Simulation summary

* HfTi2C in Cmmm: G0W0 from r2SCAN G0W0 quasiparticle lifetime of electrons 2 eV above the Fermi level 4.4 fs, inelastic mean free path (IMFP) of 2 eV electrons from G₀W₀ 1.5 nm, inelastic mean free path (IMFP) of 5 eV electrons from G₀W₀ 0.3 nm, G0W0 quasiparticle lifetime of holes 2 eV below the Fermi level 2.6 fs, inelastic scattering length of holes at 2 eV in the G0W0 approximation 0.7 nm